[HSE06 hybrid DFT] intermetallic PtAuAgIn (P4_2/mmc): E_f = -0.27 eV per atom
[HSE06+BSE] LuScV2O8 (lutetium scandium vanadium oxide) (I-4m2) (remark: doubtful): ground-state direct-exciton binding energy = 0.757 eV, index of refraction at 589 nm (excitons included) = 2.241